DFT results

Ti-doped Ru(10-11) (one substitutional Ti in the topmost layer) by rev-vdW-DF2 (remark: this method missed its lab check on pure metals) → substitution energy (Ti taken from solid Ti, Ru returned to solid Ru) -1.49 eV, segregation energy (from the like site 4.4 Å deep, negative if this site is favored) -0.40 eV
In-Ga-O in the amorphous phase (In:Ga at. ratio 1:2), Ga atom (neighbours O at 1.85, 1.85, 1.85 and 1.87 Å; nearest metal Ga at 2.94 Å; 2.57 Å from the defect) at an O vacancy (charge +2; the missing O was bonded to 3 Ga; nearest metals Ga at 2.2 Å, Ga at 2.6 Å, Ga at 2.6 Å, Ga at 3.1 Å and Ga at 3.2 Å) by LAK on r2SCAN geometries (remark: such values missed their lab check; a learned potential made the glass; includes a lasting rearrangement of the glass) → quadrupole coupling C_Q of ⁷¹Ga 22.3 MHz, field-gradient asymmetry η 0.40
alpha-Al2O3 (space group R-3c), C on Al's site next to a vacancy of Al, charge 0, spin 1, about C1 symmetry, nucleus: C with 3 O at 1.28 to 1.29 Å, part of the defect, 6.87 Å from the atom with the most spin by hybrid DFT (HSE06) (remark: the ground state is unsure) → principal ¹³C hyperfine value (smallest in size) -0.33 MHz, principal ¹³C hyperfine value (middle in size) -0.39 MHz, principal ¹³C hyperfine value (largest in size) 0.73 MHz, core-polarization part of the isotropic ¹³C hyperfine coupling 0.00 MHz
an extra Pd atom in amorphous Pd80Si20, relaxed from the largest voids, mean over sites by RPBE on r2SCAN geometries (remark: not checked against measurements; a learned potential made the glass) → solution energy (against bulk Pd) 0.41 eV
In-Ga-Zn oxide (amorphous, 3:2:1 metal atomic ratio), O atom (bonded to 3 In and 1 Zn; 3.17 Å from the defect) at an O vacancy (charge +2; the missing O was bonded to 2 In and 1 Ga; nearest metals Ga at 2.1 Å, In at 2.4 Å, In at 2.4 Å, In at 3.5 Å and Ga at 3.7 Å) by DFT (r2SCAN) (remark: such values missed their lab check; a learned potential made the glass) → quadrupole coupling C_Q of ¹⁷O -3.54 MHz, field-gradient asymmetry η 0.69
elementary step AlCl2* → AlCl* + Cl* on AlCl-precovered Rh(111) (9.9 AlCl/nm²), periodic surface cell of 1.01 square nanometres by RPBE//rev-vdW-DF2 (remark: this method puts whole depositions too far uphill; an adsorbed state may be short-lived; the layer rearranges into a higher form than its reference, and a lower one may exist) → reaction energy (each species adsorbed separately) 3.68 eV
amorphous In-Ga oxide (In:Ga = 1:1), O atom (bonded to 3 Ga; 3.60 Å from the defect) at an O vacancy (charge +2; the missing O was bonded to 2 In and 2 Ga; nearest metals Ga at 2.0 Å, Ga at 2.1 Å, In at 2.4 Å, In at 2.5 Å and Ga at 3.2 Å) by LAK on r2SCAN geometries (remark: such values missed their lab check; a learned potential made the glass) → quadrupole coupling C_Q of ¹⁷O 5.66 MHz
hydroxylated (-111) surface of monoclinic HfO2 with 2.3 terminal and 2.3 bridging OH groups per nm², Si atom (in Br3Si; bonded to 3 Br, and to 2 O of the surface) of reacted SiBr4 (split into Br3Si (on Hf and O) and Br (on Hf)), coverage 0.76 × 10¹⁴ cm⁻² by r2SCAN ΔSCF on r2SCAN+rVV10 geometries (remark: its lab check passed, but had no case like this; other products may be lower) → core-level Si 2p3/2 binding energy (from the vacuum level of the adsorbate-free surface, calibrated to one measured line) 108.14 eV
In-Ga-Zn oxide (amorphous, 1:1:4 metal atomic ratio), Zn atom (bonded to 4 O; 3.05 Å from the defect) at an O vacancy (charge +2; the missing O was bonded to 1 Ga and 2 Zn; nearest metals Zn at 2.1 Å, Zn at 2.3 Å, Ga at 2.9 Å, Zn at 3.1 Å and Zn at 3.2 Å) by DFT (r2SCAN) (remark: not checked against measurements; a learned potential made the glass; without the cell's charged background, about 0.2 eV higher per unit of positive charge; with the core hole its sign may differ) → initial-state Zn 1s binding-energy shift (relative to its element's mean in the defect-free film) 0.12 eV, initial-state Zn 1s binding-energy shift (relative to the same atom without the defect) -0.07 eV
distorted form of the adsorbate-free c-TaN(100) surface, surface Ta atom (bonded to 5 N, and to C of the adsorbate; 0.5 Å below the adsorbate-free surface's top heavy atom; one of 2 alike) beside intact adsorbed C2H4, coverage 0.65 × 10¹⁴ cm⁻² by RPBE ΔSCF on r2SCAN+rVV10 geometries (remark: its lab check passed, but had no case like this; the thin slab distorts; the surface is metastable, as it has a lower form; the slab is probably too thin, so it may be 0.4 eV off) → core-level Ta 4f7/2 binding-energy shift (relative to the substrate's own line) -0.42 eV
Ti_Al substitutional defect at the coincidence interface between RhAl(110) and O-terminated SiO2(0001) (α-quartz), 1 solute per 1.25 nm², 10:6 surface unit cell match, twist angle 0°, SiO2 strain 0.9% and -1.1% by DFT (r2SCAN) (remark: this method missed its lab check; an idealized interface, with no sites tried inside the SiO2; the partner has distorted; the conductor would break within itself first; the fracture surfaces are metastable; the bare oxygen-rich face may have a lower form) → Rice-Wang change in the work of separation per solute atom (negative if embrittling) (solute on the RhAl fracture surface) 0.54 eV, change in the work of separation per area (solute on the RhAl fracture surface) 0.07 J/m²
substitutional La on the Ta site in amorphous TaB2, averaged over the different sites by PBEsol on r2SCAN geometries (remark: not checked against measurements; a learned potential made the glass; other atoms move most in some hops; only 2 sites gave a value; sites were chosen for an easy hop of the host's atom) → barrier to hop into a neighbouring Ta vacancy 1.07 eV
In-Ga-O in the amorphous phase (In:Ga at. ratio 1:5), O atom (neighbours Ga at 1.87 Å (which has 4 O), Ga at 1.89 Å (4 O), In at 2.17 Å (4 O); 6.4 Å from the defect) at an O vacancy holding one H (charge 0; as H on metal; the missing O was bonded to 1 In and 2 Ga; nearest metals Ga at 1.9 Å, In at 2.2 Å, Ga at 2.3 Å, Ga at 3.1 Å and Ga at 3.5 Å) by DFT (r2SCAN) (remark: a learned potential made the glass; this form is never the stable one in HSE06) → net s spin on the atom (in its PAW sphere) 0.007 electrons, net p spin on the atom (in its PAW sphere) 0.048 electrons
elementary step CHCHCHCHCH* + * → CHCHCHCHC* + H* on Mo5Si3(110) with Si termination by r2SCAN+rVV10//rev-vdW-DF2 (remark: not checked against measurements) → reaction energy (each species adsorbed separately) -0.05 eV
H transfer to the surface (SiHCl3* → SiCl3* + H*) on the Si-terminated (112) slab of tetragonal WSi2 with a preadsorbed Cl layer of 8.0 atoms nm⁻², periodic surface cell of 1.24 square nanometres by r2SCAN+rVV10//rev-vdW-DF2 (remark: the same calculation in rev-vdW-DF2 missed its lab check on clean surfaces' barriers; the surface itself rearranges; counts from the reactant's rearranged layer; the top may be too high, as its layer is in a higher form than the reactant's; may include a further rebuilding of the surface; it binds differently on the clean surface) → energy of the transition state less that on the clean surface, both relative to the gas 2.42 eV
amorphous SiO2 surface with an F coverage of 4.1 nm⁻², etch step (*O)SiF3 + CF3(g) → *O• + SiF3(CF3)(g) (CF3• breaking the last Si-O back bond, from the Si side; once the site has reacted with 2 HF), initial bond lengths at one Si site: Si–F 1.56, 1.57, 1.57 Å, Si–O 1.60 Å, cell area 1.45 nm² by transition-state theory on HSE06-D3(BJ)//r2SCAN+rVV10 with a ωB97M-V cluster correction (remark: r2SCAN+rVV10 missed its lab check on barriers; a lower path may exist; one patch of a glass that a learned potential made; one site of one small amorphous model; semilocal DFT tends to lower or remove radicals' barriers; the surface is metastable, as it has a lower form) → log10 of the rate of crossing the barrier in s⁻¹ (from the gas at 1 Torr, per free site, 25 °C) -55.9, log10 of the rate of crossing the barrier in s⁻¹ (from the gas at 1 Torr, per free site, 250 °C) -31.8, log10 of the rate of crossing the barrier in s⁻¹ (from the gas at 1 Torr, per free site, 600 °C) -18.8, log10 of the rate constant of crossing the barrier in s⁻¹ (from the adsorbed state, 25 °C) -47.1